Q: What does RPBE//rev-vdW-DF2 give for CH₂CN on Al-terminated NiAl(100) (remark: the same calculation in rev-vdW-DF2 missed its lab check)?
A: The ΔE_form with CH₄, NH₃ and H₂ gases as the energy reference is 2.15 eV.

Task: estimate the RPBE//rev-vdW-DF2 result for CH2CHCH adsorbed on Al/Ir-terminated IrAl(110) precovered with 5.9 Al(CH3) per nm² (1.02 nm² cell) (remark: the same calculation in rev-vdW-DF2 missed its lab check on clean surfaces).
Answer: formation energy with CH₄(g) and H₂(g) as reference states 5.40 eV and ΔE_ads relative to the clean surface (positive = weaker adsorption) 1.59 eV

Task: estimate the rev-vdW-DF2 result for CH₃CH₂C adsorbed on θ-CuAl₂(101) (Al/Cu-terminated) (remark: this method missed its lab check).
Answer: formation energy with CH₄(g) and H₂(g) as reference states 2.95 eV

Task: estimate the r2SCAN+rVV10//rev-vdW-DF2 result for Hf(MeCp)2(NH3) adsorbed on Hf/N-terminated HfN(100) (remark: the same calculation in rev-vdW-DF2 missed its lab check; some starts fell apart, so it may be short-lived).
Answer: formation energy ΔEf with respect to solid hafnium and gaseous CH₄, NH₃ and H₂ 10.97 eV

Q: What does r2SCAN meta-GGA give for interstitial O near the interface of amorphous ZrO2 on amorphous Al2O3 (0.9 Å into the amorphous Al2O3 from interface 1, bonded to 2 Al + 1 Zr at charge +2, bonded to 3 Al at charge -2, Fermi level at the VBM of amorphous ZrO2, against O2 molecules) (remark: one site in one model; its depth differs with its charge; not checked against measurements)?
A: The defect formation energy in charge state -1 is 2.27 eV.

Task: estimate the HSE06 hybrid DFT result for Zn_i near the a-Al₂O₃/a-InGa₃Zn₂O₈ interface (0.7 Å into the amorphous InGa3Zn2O8 from interface 2, bonded to 4 O at charge +2, Fermi level at the VBM of amorphous InGa3Zn2O8, against hcp Zn) (remark: one site in one model; includes a wider rearrangement of the stack; a hybrid's energy for a metal is a doubtful reference; not checked against measurements).
Answer: defect formation energy in charge state +2 -5.02 eV

Task: estimate the rev-vdW-DF2 result for CH₃O adsorbed on Ru(0001) with a precoverage of 2.0 CH₂CHCHCH₂ nm⁻² (simulation cell of 1.02 nm² in the surface plane) (remark: this method missed its lab check on clean surfaces).
Answer: ΔE_form with CH₄, H₂O and H₂ gases as the energy reference 0.56 eV and ΔE_ads relative to the clean surface (positive = weaker adsorption) 0.22 eV

Task: estimate the rev-vdW-DF2 result for Al(C2H5)Cl adsorbed on Al/Cu-terminated η2-CuAl(001) (axes b < c < a) (remark: this method missed its lab check).
Answer: formation energy ΔEf with respect to solid aluminum and gaseous CH₄, HCl and H₂ -0.89 eV

Q: What does HSE06 hybrid DFT give for O_i near the a-HfO₂/a-SiO₂ interface (1.3 Å into the amorphous HfO2 from interface 1, bonded to 3 Hf at charge +1, bonded to 1 Hf + 1 Si at charge -2, Fermi level at the VBM of amorphous HfO2, against O2 molecules) (remark: one site in one model; includes a wider rearrangement of the stack; not converged with the cell's size; its depth differs with its charge; not checked against measurements)?
A: The defect formation energy in charge state -1 is 3.47 eV and the defect formation energy in charge state -2 is 4.50 eV.

Task: estimate the HSE06 hybrid DFT result for interstitial H near the interface of SiO2 on relaxed Si0.25Ge0.75(001) (1.2 Å into the amorphous SiO2 from interface 2, bonded to 1 Ge at charge +1, bonded to 1 Si at charge -1, Fermi level at the VBM of Si0.25Ge0.75, against H2 molecules) (remark: one site in one model; its rebonding leaves an atom further out short of a bond; its depth differs with its charge; not checked against measurements).
Answer: defect formation energy in charge state -1 1.41 eV

Q: What does rev-vdW-DF2 give for NH₂ adsorbed on Ir(211) with a precoverage of 1.8 CH₂CHCH₂ nm⁻² (simulation cell of 1.09 nm² in the surface plane) (remark: this method missed its lab check on clean surfaces)?
A: The formation energy with NH₃(g) and H₂(g) as reference states is -1.09 eV and the ΔE_ads relative to the clean surface (positive = weaker adsorption) is 0.22 eV.

Q: What does optB88-vdW//rev-vdW-DF2 give for CH₃C(CH₃)NCCH₃ on Al-terminated Ni₂Al₃(101̄1) (remark: the same calculation in rev-vdW-DF2 missed its lab check)?
A: The ΔE_form with CH₄, NH₃ and H₂ gases as the energy reference is 3.39 eV.

Task: estimate the r2SCAN meta-GGA result for interstitial O near the Al₂O₃/GaAs(001) interface, the GaAs being Ga-terminated (6.2 Å into the amorphous Al2O3 from interface 1, the upper cation-terminated (001) face of GaAs against Al2O3, bonded to 1 Al + 1 O at charge 0, bonded to 3 Al at charge -2, Fermi level at the VBM of GaAs, against O2 molecules) (remark: one site in one model; the defect moves or rebonds away from this site; not converged with the cell's size; its depth differs with its charge; not checked against measurements).
Answer: defect formation energy in charge state -2 -0.82 eV

Task: estimate the r2SCAN+rVV10 result for a near-interfacial N-vacancy defect in a stack of hexagonal BN on single-layer WSe₂ (5.1 Å into the h-BN from interface 1, at a site bonded to 3 B, Fermi level at the VBM of monolayer WSe2, against N2 molecules) (remark: one site in one model; includes a wider rearrangement of the stack; not checked against measurements).
Answer: defect formation energy in charge state +1 6.49 eV

Task: estimate the r2SCAN+rVV10//rev-vdW-DF2 result for SiH3SiHSiH3 adsorbed on Si-terminated CoSi2(111) precovered with 2.7 Me-amd per nm² (1.49 nm² cell, Me-amd: N,N'-dimethylacetamidinate) (remark: the same calculation in rev-vdW-DF2 missed its lab check on clean surfaces; the layer has a lower arrangement that the search missed).
Answer: formation energy with SiH₄(g) and H₂(g) as reference states -0.67 eV

Task: estimate the optB88-vdW//rev-vdW-DF2 result for adsorbed CH₃C(O)O on Rh(100) (remark: the same calculation in rev-vdW-DF2 missed its lab check).
Answer: ΔE_form with CH₄, H₂O and H₂ gases as the energy reference 1.16 eV